BEEF-vdW predicts that Ni3C in R-3c (-1% uniaxial strain along [11-20]) has a density of states within about 0.2 eV of the Fermi level of 0.657 states/eV per atom, an energy relative to the unstrained cell of 0.457 meV/atom and a uniaxial stress, positive in tension of -1.441 GPa.
PET-OMat-S (machine-learned potential) gives chalcopyrite CuGaSe2 in I-42d (+0.5% biaxial strain in the (100) plane) an energy relative to the unstrained cell of 0.247 meV/atom and a mean in-plane stress, positive in tension of 0.357 GPa.
HSE06 gives Na<sub>2</sub>ThPbSeS<sub>3</sub> in Pm (remark: without LO-TO splitting) a top optical phonon of 279 cm⁻¹.
PET-OMat-S (machine-learned potential) gives Ti3N4 in R-3m a volume of 10.1 Å³ per atom.
optB88-vdW predicts that Ga<sub>2</sub>PSb in P3m1 (under uniaxial strain of -1% in the [1-100] direction) has a density of states within about 0.2 eV of the Fermi level of 0.040 states/eV per atom.
HSE06 gives K<sub>2</sub>PbI<sub>4</sub> in C2/m a calculated band gap of 3.23 eV.
rev-vdW-DF2 gives YScAu<sub>2</sub>Ge<sub>2</sub> in P3m1 (+0.8% isotropic strain within the (0001) plane) an energy relative to the unstrained cell of 1.771 meV/atom and a mean in-plane stress, positive in tension of 1.837 GPa.
evGW0@r²SCAN predicts that HfGeO<sub>4</sub> in Cmmm (+1% isotropic strain within the (001) plane) has a calculated smallest direct gap of 3.849 eV.